Computed values

HSE06 hybrid DFT run on Se3Sn3Te5V (P3m1, trigonal), on the lattice of Mo3VSe3Te5 finished: calculated band gap = 0.00 eV
rVV10 run on C6H9BF3NO (P2_1/c, monoclinic) finished: bulk modulus = 17 GPa
MACE-MPA-0 (machine-learned potential) run on CSi5Sn2 (I-4, tetragonal), +2.4% biaxial strain in the (001) plane finished: energy relative to the unstrained cell = 4.323 meV/atom, mean in-plane stress, positive in tension = 1.427 GPa
MACE-MPA-0 (machine-learned potential) run on Dy2Pt3ReSi4 (P-4m2, tetragonal) finished: formation energy = -0.99 eV/atom